* Bi2 Li4 Sr1 (No. 166), neutral Bi vacancy, 49-atom simulation cell: r²SCAN (remark: doubtful) computed largest energy gap near the Fermi level 0.840 eV
* Al6 In1 N8 Y1 (No. 6): optB86b-vdW computed largest energy gap near the Fermi level 2.013 eV, computed energy of the lowest unoccupied state relative to the highest occupied state 2.013 eV